When a neutral magnesium vacancy (VMg) in cubic magnesium copper arsenide Mg3Cu3As4 (P-43m, No. 215) (40-atom host supercell) is calculated with PBE, the N(E) within ~0.4 eV of EF is 0.389 states/eV per atom. When a carbon atom occupying a nitrogen lattice site (CN) (next to 3 Hf and 3 Zr) in rhombohedral hafnium zirconium nitride Hf2Zr2N3 (R3m, No. 160) (biaxially strained by -0.8% in the ordered crystal's own (0001) plane, 1 out of 12) is calculated with PBE (remark: doubtful: the average over energy may be far from the value at the Fermi level itself, and can even change the other way), the N(E) within ~0.4 eV of EF is 0.456 states/eV per atom.